First-principles data

charge-compensated Gd/Sc co-doped polar orthorhombic ZrO2 (Pca2_1) with Gd on 6.25% and Sc on 6.25% of cation sites and vacancies on 3.12% of O sites, unstressed, disorder represented by a single Zr28Gd2Sc2O62 quasirandom cell by r²SCAN+rVV10 (remark: not checked against measurements; a more distorted form of the stress-free polar phase is lower) => orientationally averaged ε∞ 4.92
Pca2₁ ZrO2 with 3.12% Ti on the cation sites, unstressed, disorder represented by a single Zr31TiO64 quasirandom cell by r²SCAN+rVV10 (remark: not checked against measurements) => orientationally averaged ε∞ 5.12